LAK on r2SCAN geometries run on low-density amorphous InGaZnO4 (5.24 g/cm³), In atom (bonded to 4 O at 2.05 to 2.10 Å), defect-free, quenched sample 5 (remark: such values missed their lab check, which had only other elements; a learned potential made the glass) finished: C_Q(¹¹⁵In) = 297 MHz